Simulation summary

According to GW (G0W0@PBE), rocksalt rubidium fluoride (Fm3̄m) has a computed direct band gap of 9.127 eV. In experiments on it, the band gap is 10.3 eV (NaCl structure).
At the vdW-DF2 level, Al₅As₄Sb (I4̄) (+1.5% uniaxial strain along [001]) shows a computed direct band gap of 0.971 eV.
At the HSE06+D3(BJ) level, AgS2TaO7 (Cmcm) (-0.8% biaxial strain in the (100) plane) shows a computed direct band gap of 3.574 eV.
At the mTASK level, LiNaBi₂Te₄ (P2/m) shows a computed direct band gap of 2.155 eV.
According to rev-vdW-DF2, GeBi₂Sb₂Te₇ (P3m1) has a computed direct band gap of 0.249 eV.
At the r2SCAN+D3(BJ)-ATM level, 4H-germanium carbide (-1.5% uniaxial strain along [0001]) shows a computed direct band gap of 3.406 eV.
At the QSGW level, PNO₂F₆ (C2/m) shows a computed direct band gap of 11.47 eV.
According to PBEsol+D3, MgHg₄Zn₂S₇ (Imm2) has a computed direct band gap of 0.509 eV.